According to r2SCAN+U, MgTi8O16 (P1, No. 1) has a C24 of 10.2 GPa, a C25 of -25.5 GPa, a C26 of 2.3 GPa, a C34 of 11.5 GPa, a C35 of -14.5 GPa and a C36 of 5.3 GPa.